Calculated properties

We ran DFT-r2SCAN on monoclinic Ca2LaTaO6 in Pc and found that its electron hopping barrier is 0.29 eV.